At the ωB97X-D3(BJ) level, the gas-phase insertion Ta(CH3)3Cl2 + SiH2 → Ta(SiH2Cl)(CH3)3Cl (remark: the bond is only partly broken in the product) shows a Hirshfeld charge at the Ta center of the product of 0.53 e and a Hirshfeld charge at the Si center of the product of 0.19 e. At the ωB97X-D3(BJ) level, the bimolecular gas-phase insertion step SiH<sub>2</sub> + TaCl<sub>5</sub> → Ta(SiH<sub>2</sub>Cl)Cl<sub>4</sub> (remark: the bond is only partly broken in the product) shows a Hirshfeld charge at the Ta center of the product of 0.46 e and a Hirshfeld charge at the Si center of the product of 0.20 e.